First-principles data

## the gas-phase reaction Cr(PF3)4 → Cr(PF3)3 + PF3
PBE0-D3(BJ) results
Cr-P distance to the leaving ligand in the reactant: 2.206 Å
total Wiberg-Mayer bond order to the leaving ligand: 0.74
relaxed force constant of the bond that breaks: 163 N/m
Bader charge on the leaving ligand in the reactant: -0.13 e
electronic dissociation energy to unrelaxed fragments: 247 kJ/mol